tetragonal Ru5Sc4Zr (space group P4/mmm, no. 123), (110) facet, 4.5 Å thick | r2SCAN | density of electronic states g(E) within roughly 0.2 eV on either side of the Fermi level: 0.938 states/eV per atom
tetragonal AlPdRhZn (space group P4mm, no. 99), (110) facet, 10.7 Å thick | BEEF-vdW | density of electronic states g(E) within roughly 0.2 eV on either side of the Fermi level: 0.332 states/eV per atom
orthorhombic Co3Ru2 (space group Immm, no. 71) | LDA | density of electronic states g(E) within roughly 0.2 eV on either side of the Fermi level: 1.458 states/eV per atom | spin polarisation in the vicinity of the Fermi level: -27.20 % | largest on-site spin moment: 1.435 μ_B
tetragonal Ru3Si2Ta (space group P4/mmm, no. 123), (101) facet, 11.1 Å thick | PBEsol | density of electronic states g(E) within roughly 0.2 eV on either side of the Fermi level: 0.539 states/eV per atom
ScHfAu4 (space group C2/m), (010) surface, 8.8 Å film | HSE06 | density of electronic states g(E) within roughly 0.2 eV on either side of the Fermi level: 0.333 states/eV per atom
tetragonal AgIn5Mg4 (space group P4/mmm, no. 123) | r2SCAN | density of electronic states g(E) within roughly 0.2 eV on either side of the Fermi level: 0.319 states/eV per atom
tetragonal BaFe2Se4 (space group I4/m, no. 87), (101) facet, 4.3 Å thick | r2SCAN (remark: not the ground state; doubtful) | density of electronic states g(E) within roughly 0.2 eV on either side of the Fermi level: 0.799 states/eV per atom
PdPtAs4 (space group P21/c), (001) surface, 9.0 Å film | optB88-vdW | density of electronic states g(E) within roughly 0.2 eV on either side of the Fermi level: 0.487 states/eV per atom
monoclinic FeIr2 (space group C2/m, no. 12) | HSE12s (remark: not the ground state) | density of electronic states g(E) within roughly 0.2 eV on either side of the Fermi level: 0.472 states/eV per atom | spin polarisation in the vicinity of the Fermi level: -14.47 % | largest on-site spin moment: 3.706 μ_B
Ir2Si2Sr, (100)-oriented slab, ~8 Å thick, indexed on the ordered crystal's axes, outermost Ir replaced by Ru | PBEsol | density of electronic states g(E) within roughly 0.2 eV on either side of the Fermi level: 0.499 states/eV per atom
hexagonal FePt5 (space group P-62m, no. 189), (10-10) facet, 16.5 Å thick | v2-sregTM | density of electronic states g(E) within roughly 0.2 eV on either side of the Fermi level: 1.058 states/eV per atom | spin polarisation in the vicinity of the Fermi level: -16.10 % | largest on-site spin moment: 3.336 μ_B
Ta4TiC5 (space group Immm), (010) surface, 6.6 Å film | r2SCAN (remark: doubtful) | density of electronic states g(E) within roughly 0.2 eV on either side of the Fermi level: 0.347 states/eV per atom
tetragonal GaMn2Mo (space group P4/mmm, no. 123) | r2SCAN (remark: doubtful) | density of electronic states g(E) within roughly 0.2 eV on either side of the Fermi level: 0.568 states/eV per atom | Fermi velocity averaged over the Fermi surface: 3.325 10⁵ m/s | spin polarisation in the vicinity of the Fermi level: 43.04 % | largest on-site spin moment: 3.435 μ_B
TaNbMoP3 (space group Cm), (010) surface, 9.8 Å film | AM05 | density of electronic states g(E) within roughly 0.2 eV on either side of the Fermi level: 0.627 states/eV per atom
Au2Ca2Zn, (100)-oriented slab, ca. 11 Å thick, in the ordered crystal's own setting | LDA (remark: doubtful) | density of electronic states g(E) within roughly 0.2 eV on either side of the Fermi level: 0.437 states/eV per atom
ScMo2Al4 (space group I4/mmm), (101) surface, 4.1 Å film | HSE06 | density of electronic states g(E) within roughly 0.2 eV on either side of the Fermi level: 0.473 states/eV per atom
half-Heusler BiPdYb, (110) facet, 7.0 Å thick | PBEsol | density of electronic states g(E) within roughly 0.2 eV on either side of the Fermi level: 4.960 states/eV per atom
orthorhombic CGaV3 (space group Cmcm, no. 63) | HSE06 | density of electronic states g(E) within roughly 0.2 eV on either side of the Fermi level: 0.385 states/eV per atom
orthorhombic CaGa2Ni (space group Cmcm, no. 63), (001) facet, 17.2 Å thick | LDA | density of electronic states g(E) within roughly 0.2 eV on either side of the Fermi level: 0.512 states/eV per atom
tetragonal Au4MgTi (space group P4/mmm, no. 123) | HSE06 | density of electronic states g(E) within roughly 0.2 eV on either side of the Fermi level: 0.413 states/eV per atom
tetragonal Cr3V5 (space group P4/mmm, no. 123), (110) facet, 4.1 Å thick | PBEsol (remark: doubtful) | density of electronic states g(E) within roughly 0.2 eV on either side of the Fermi level: 1.706 states/eV per atom
La3Fe2N3P2 (space group I4/mmm), (100) surface, 7.5 Å film | LDA | density of electronic states g(E) within roughly 0.2 eV on either side of the Fermi level: 0.418 states/eV per atom
tetragonal Al5CoCu3Ni (space group P4mm, no. 99) | HSE06 | density of electronic states g(E) within roughly 0.2 eV on either side of the Fermi level: 0.147 states/eV per atom | spin polarisation in the vicinity of the Fermi level: 8.73 % | largest on-site spin moment: 1.140 μ_B
HfCoSi3 (space group Cmmm), (100) surface, 3.8 Å film | HSE06 | density of electronic states g(E) within roughly 0.2 eV on either side of the Fermi level: 0.586 states/eV per atom